We ran DFT (PBEsol) on AcInPd (space group P-62m) and found that its net moment is 0.00 μB/atom.
When GeHf (space group Fm-3m) is calculated with r2SCAN meta-GGA, the net moment is 0.00 μB/atom.
We ran r2SCAN+rVV10 on Cl4Cs2Hg (space group Pnma) and found that its net moment is 0.00 μB/atom.
We ran r2SCAN meta-GGA on BaMgPt (space group P4/nmm) and found that its net moment is 0.00 μB/atom.